{"formula": "CuRuMg2", "sg": "P4/mmm", "case": "+1% biaxial strain in the (110) plane", "xc": "r²SCAN-L", "density of states within about 0.2 eV of the Fermi level [states/eV per atom]": 0.460, "mean Fermi velocity [10⁵ m/s]": 4.440, "energy relative to the unstrained cell [meV/atom]": 1.589, "mean in-plane stress, positive in tension [GPa]": 1.729}
{"formula": "ZnSnPbSe3", "sg": "I4mm", "case": "at 2 GPa", "xc": "PBEsol", "remark": "doubtful: the average over energy may be far from the value at the Fermi level itself, and can even change the other way", "density of states within about 0.2 eV of the Fermi level [states/eV per atom]": 0.144}
{"formula": "SnSe2", "sg": "P63/mmc", "xc": "rSCAN", "remark": "doubtful", "density of states within about 0.2 eV of the Fermi level [states/eV per atom]": 0.301}
{"formula": "Ir2YP2", "sg": "P4/nmm", "xc": "SCAN", "density of states within about 0.2 eV of the Fermi level [states/eV per atom]": 0.351}
{"formula": "CaGe2P2", "sg": "R-3m", "case": "+1.6% biaxial strain in the (0001) plane, other dimensions held", "xc": "HSE06", "density of states within about 0.2 eV of the Fermi level [states/eV per atom]": 0.039}
{"formula": "1T-VS2", "sg": "P-3m1", "case": "-1% biaxial strain in the (10-10) plane", "xc": "rev-vdW-DF2", "density of states within about 0.2 eV of the Fermi level [states/eV per atom]": 0.712, "mean Fermi velocity [10⁵ m/s]": 3.246, "energy relative to the unstrained cell [meV/atom]": 1.524, "mean in-plane stress, positive in tension [GPa]": -1.346}
{"formula": "Y3PdNiCuSi3", "sg": "P-6", "case": "+2.4% biaxial strain in the (0001) plane, other dimensions held", "xc": "HISS", "density of states within about 0.2 eV of the Fermi level [states/eV per atom]": 0.212, "energy relative to the unstrained cell [meV/atom]": 14.34, "mean in-plane stress, positive in tension [GPa]": 5.170}
{"formula": "TaHf2Se6", "sg": "C2/m", "xc": "HSE06+D3(BJ)", "density of states within about 0.2 eV of the Fermi level [states/eV per atom]": 0.226}
{"formula": "Sr2PtAl", "sg": "R3m", "xc": "MS-PBEl", "density of states within about 0.2 eV of the Fermi level [states/eV per atom]": 0.816, "mean Fermi velocity [10⁵ m/s]": 4.330}
{"formula": "Cu2PdFe", "sg": "I-4m2", "xc": "HSE06", "density of states within about 0.2 eV of the Fermi level [states/eV per atom]": 0.265, "spin polarisation near the Fermi level [%]": -23.74, "largest spin moment on one atom [μB]": 3.408}
{"formula": "RePd5Ge", "sg": "P4/mmm", "xc": "r2SCAN", "remark": "doubtful: the run may have ended in a false, metastable or unconverged electronic or spin state", "density of states within about 0.2 eV of the Fermi level [states/eV per atom]": 0.975}
{"formula": "Al6Zr", "sg": "C2/m", "case": "on the lattice of TiAl6", "xc": "PBEsol", "density of states within about 0.2 eV of the Fermi level [states/eV per atom]": 0.591}
{"formula": "Cu2Rh3Lu3Mg", "sg": "Amm2", "case": "-1.6% biaxial strain in the (001) plane", "xc": "r2SCAN", "density of states within about 0.2 eV of the Fermi level [states/eV per atom]": 0.390, "energy relative to the unstrained cell [meV/atom]": 4.752, "mean in-plane stress, positive in tension [GPa]": -2.603}
{"formula": "NiMnZr8", "sg": "C2/m", "case": "+1.5% uniaxial strain along [010], other dimensions held", "xc": "PBEsol", "density of states within about 0.2 eV of the Fermi level [states/eV per atom]": 1.247, "energy relative to the unstrained cell [meV/atom]": 2.392, "uniaxial stress, positive in tension [GPa]": 2.623}
{"formula": "CdMo3", "sg": "Pm-3n", "xc": "MS-B86bl", "density of states within about 0.2 eV of the Fermi level [states/eV per atom]": 0.570}
{"formula": "Ir3AgCu4", "sg": "Cm", "xc": "GAM", "density of states within about 0.2 eV of the Fermi level [states/eV per atom]": 1.089}
{"formula": "Ir6Y2B", "sg": "Fm-3m", "case": "-2% biaxial strain in the (001) plane", "xc": "PBEsol", "density of states within about 0.2 eV of the Fermi level [states/eV per atom]": 0.446, "energy relative to the unstrained cell [meV/atom]": 16.80, "mean in-plane stress, positive in tension [GPa]": -9.354}
{"formula": "La3GeN", "sg": "Pm-3m", "xc": "HSE06", "density of states within about 0.2 eV of the Fermi level [states/eV per atom]": 0.478}
{"formula": "BiNiPd6", "sg": "P4/mmm", "xc": "LDA (VWN)", "density of states within about 0.2 eV of the Fermi level [states/eV per atom]": 1.486, "spin polarisation near the Fermi level [%]": -38.09, "largest spin moment on one atom [μB]": 0.630}
{"formula": "Mg3Pd4Ga2", "sg": "P-3m1", "xc": "HSE12s+SOC", "density of states within about 0.2 eV of the Fermi level [states/eV per atom]": 0.289}
{"formula": "PdTa", "sg": "P4/nmm", "case": "+3% biaxial strain in the (001) plane, other dimensions held", "xc": "r2SCAN", "density of states within about 0.2 eV of the Fermi level [states/eV per atom]": 0.529, "mean Fermi velocity [10⁵ m/s]": 4.584, "energy relative to the unstrained cell [meV/atom]": 42.73, "mean in-plane stress, positive in tension [GPa]": 12.93}
{"formula": "FeNi5", "sg": "Cmmm", "xc": "r2SCAN", "density of states within about 0.2 eV of the Fermi level [states/eV per atom]": 0.693, "spin polarisation near the Fermi level [%]": -59.91, "largest spin moment on one atom [μB]": 3.089}
{"formula": "Cd5Ni2Zr", "sg": "I4/mmm", "case": "on the lattice of ZrNi2Al5", "xc": "AM05", "density of states within about 0.2 eV of the Fermi level [states/eV per atom]": 0.626}
{"formula": "Ga3Zn4MnY2", "sg": "P-4m2", "xc": "HISS", "density of states within about 0.2 eV of the Fermi level [states/eV per atom]": 0.279, "spin polarisation near the Fermi level [%]": -1.49, "largest spin moment on one atom [μB]": 4.466}